Simulation summary

With DFT (PBEsol), we obtain for KLiMg2Bi2 (P4mm) a formation energy of -0.4 eV/atom.
With MACE-MPA-0 (machine-learned potential), we obtain for Ti2GeSi3 (C2) a formation energy of -0.5 eV/atom.
With HSE06 hybrid DFT, we obtain for KZrO3 (C2/m) (remark: doubtful: two programs disagree under PBEsol) a formation energy of -2.6 eV/atom.
With HSE06 hybrid DFT, we obtain for Ga3AlP2N2 (Pm) a formation energy of -0.5 eV/atom.
Calculations on Sc2TiN3 (Immm) with DFT (PBEsol) yield a formation energy of -2.0 eV/atom.
With LAK, we obtain for La3As2Te (Immm) (remark: doubtful: it includes the strain energy of another functional's geometry) a formation energy of -1.8 eV/atom.
Calculations on ordered GaP0.2Sb0.8 (R3m) with r2SCAN meta-GGA yield a formation energy of -0.2 eV/atom.
With DFT (PBEsol), we obtain for Ta2V2CN (Pm) a formation energy of -0.8 eV/atom.